When Ca2Sr2SiGe (P-4m2) is calculated with PBEsol+D3, the calculated Eg (direct) is 0.294 eV.

We ran PET-MAD-S 1.6 (machine-learned potential) on Zr3NbAl2N2 (P3m1) and found that its minimum optical phonon frequency ω_min at the Γ point (imaginary modes negative) is 78.95 cm⁻¹.

We ran optB88-vdW on Y2TiHf3Ir6 (Immm) (remark: doubtful: it includes the strain energy of another functional's geometry) and found that its enthalpy of formation is -0.89 eV per atom.

We ran DFT-PBEsol on RbGeCl3 (Amm2) and found that its enthalpy of formation is -1.37 eV per atom.

We ran BEEF-vdW on Zr2VS4Te2 (Cm) and found that its average DOS within approximately ±0.2 eV of the Fermi level is 0.473 states/eV per atom, its spin polarization around the Fermi energy is 79.40 % and its largest on-site spin moment is 1.298 μB.

We ran MACE-MPA-0+D3(BJ) (machine-learned potential) on MgCu2SiS4 (Pmn2_1) (under biaxial strain of +0.75% in the (100) plane) and found that its elastic strain energy is 0.699 meV atom⁻¹ and its average in-plane stress (tensile positive) is 0.808 GPa.

When Fe6BSi2 (P-62m) (under biaxial strain of -1.5% in the (0001) plane) is calculated with DFT (r2SCAN), the a-axis lattice constant is 6.062 Å, the c is 2.990 Å, the density is 7.017 g/cc, the mean NN distance is 2.232 Å, the distance from iron to the closest atom in its first coordination shell is 2.091 Å and the maximum distance from Fe to its first-shell neighbors is 2.990 Å.

We ran DFT (LDA) on Nb4HgC2As (P-6m2) and found that its average DOS within approximately ±0.2 eV of the Fermi level is 0.335 states/eV per atom.